Computed values

uncovered (111) face of copper, surface Cu atom (bonded to 9 Cu, and to N of the adsorbate; 0.1 Å above the adsorbate-free surface's top heavy atom; one of 2 alike) beside intact adsorbed tBuNHNH2, coverage 1.14 per nm² | r2SCAN ΔSCF on r2SCAN+rVV10 geometries (remark: its lab check passed, but had no case like this) | core-level Cu 2p3/2 binding energy (from the Fermi level, calibrated to one measured line): 932.52 eV | core-level Cu 2p3/2 binding-energy shift (relative to the substrate's own line): -0.28 eV | initial-state part of the Cu 2p3/2 shift (relative to the substrate's own line): -0.31 eV | final-state (screening) part of the Cu 2p3/2 shift (relative to the substrate's own line): 0.03 eV